1. FrSc(SeO4)2 (P-3), interstitial H: DD-RSH-CAM transition level ε(+1/-1) measured from the VBM 5.52 eV, transition level ε(+1/-1) measured down from the CBM 3.63 eV
2. Hg$_3$ZnS$_4$ (P$\bar{4}$3m, No. 215), S on the Zn site: r2SCAN+rVV10 with HSE06 band edges transition level ε(+2/+1) measured from the VBM 0.34 eV, transition level ε(+2/+1) measured down from the CBM 0.71 eV, transition level ε(+1/0) measured from the VBM 0.64 eV, transition level ε(+1/0) measured down from the CBM 0.41 eV